compound	symmetry	case	method	remark	result
Hf2Si2O5N2 glass	-	reaction Hf-O + H2 → Hf-H + H-O of one molecule with one Hf-O bond, at one 1.96 Å bond picked for a low transition state, with the attacked Hf bonded to 4 O and 2 N, and the leaving O to 1 Si and 1 Hf at an angle of 131° to the bond	PBE0-D3(BJ) on r2SCAN+rVV10 geometries	barely checked against measurements; a learned potential made the glass; probably about 0.2 eV too low, to judge by coupled cluster on molecules; the search is unsure in glasses with a metal; the attacked bond doesn't fully break	transition-state energy relative to the gas-phase molecule and pristine glass 0.88 eV; activation energy relative to the molecule's lowest-energy state next to the bond 0.69 eV
amorphous GaZnO_x (Ga/Zn = 1/1)	-	O atom (bonded to 2 Ga and 1 Zn at 1.82 to 2.01 Å), melt-quench model no. 3, without defects	LAK on r2SCAN geometries	such values missed their lab check; a learned potential made the glass	oxygen-17 quadrupolar coupling C_Q 5.41 MHz
a-In–Ga–Zn–O with cation ratio In:Ga:Zn = 5:1:6	-	Zn atom (bonded to 4 O; 2.00 Å from the defect) at an O vacancy (charge +2; the missing O was bonded to 4 Zn; nearest metals Zn at 2.0 Å, Zn at 2.1 Å, Zn at 2.1 Å, Zn at 2.3 Å and Ga at 3.3 Å)	r2SCAN meta-GGA	such values missed their lab check; a learned potential made the glass	QCC C_Q for Zn-67 34.4 MHz; electric-field-gradient (EFG) asymmetry η 0.21
cyclic adsorbate cyclo[CCHCHCHCH] on a Pt(111) slab	-	-	r2SCAN+rVV10//rev-vdW-DF2	the same calculation in rev-vdW-DF2 missed its lab check	ΔE_form (ref. CH4(g) and H2(g)) 5.53 eV
short-circuited Ru(0001)/HfO2(111)/Ru(0001) capacitor with a polar Pca2_1 film	-	6 cation planes thick, hcp Ru strained to fit the film, abrupt single-domain model, polarization counted from cubic fluorite, polarized from bottom to top, with one O vacancy just under cation plane 6 from the bottom (by its place in the cubic fluorite), on a site that is threefold in the bulk, one per 45 Å², neutral cell, planes counted from the interface that the polarization points away from	r2SCAN+rVV10	not checked against measurements	N(E_F) in cation plane 1 0.11 per eV per cation; N(E_F) in cation plane 2 0.0058 per eV per cation; N(E_F) in cation plane 3 0.00033 per eV per cation; N(E_F) in cation plane 4 0.00078 per eV per cation; N(E_F) in cation plane 5 0.013 per eV per cation; N(E_F) in cation plane 6 0.18 per eV per cation
HfZrO4 (hafnium zirconate)	#7	(Y(Zr) + La(Zr)) complex, polar orthorhombic phase, Hf and Zr in alternate (001) planes, charge -1, spin 1/2, about C1 symmetry, nucleus: O with 1 Hf at 2.06 Å, 1 O at 2.12 Å, 1 Y at 2.23 Å and 1 La at 2.29 Å, with the most spin	HSE06 hybrid DFT	this charge is never the stable one	integrated p spin density inside the atomic PAW sphere 0.476 electrons
Mg-doped GaP (F-43m, 6.25% of Ga sites substituted, 1.5×10²¹ cm⁻³)	-	periodic charge-neutral doping, pristine r2SCAN lattice constants, SOC not included	HSE06 on r2SCAN geometries	not checked against measurements	root-mean-square matrix element for hole scattering by dopants, multiplied by the cell volume, at wavevector transfer 0.81 Å⁻¹ and 0.29 eV from the band edge 54 eV Å³
one Cs adatom on free-standing 1L 1H-MoS2 with one substitutional Re (Re_Mo)	-	at the site where it adsorbs	r2SCAN+rVV10	the spin state depends on the k-mesh	Hirshfeld spin moment of Cs 0.00 μ_B; total spin moment of the cell 0.0 μ_B
LiF (lithium fluoride)	#225	(111) cleavage, cleavage between adjacent Li and F planes spaced 1.15 Å apart	r2SCAN meta-GGA	may depend on the slab's thickness	max. atomic magnetic moment (rigid cleavage, fully separated) 0.44 μ_B
ZrF3* → ZrF2* + F* on Si-terminated ZrSi2(021) (c < a < b)	-	-	rev-vdW-DF2	this method puts whole depositions too far uphill	ΔE_r (each adsorbed species calculated separately) 0.29 eV
H interstitial in amorphous In-Sn-Zn-O (In:Sn:Zn = 3:1:2)	-	145-atom model no. 6, E_F = E_CBM, chemical potential from ½H2	HSE06 hybrid DFT	a learned potential made the glass; the activation energy is too high, to judge by measurements on In-Ga-Zn oxides	sum of the lowest formation energy and the long-range migration barrier, charge +1 -0.02 eV
t-HfO2 (001) slab in vacuum (P42/nmc, 6 cation layers)	-	2 adsorbed HCl per face per 25 Å² surface unit cell, indices based on a 3.6 × 3.6 × 5.2 Å unit cell	one-shot HSE06 on r2SCAN+rVV10 orbitals and geometries	not checked against measurements; the bare film is only metastable	total-energy change on adsorption per HCl added to the pristine slab (negative if stabilizing) -1.100 eV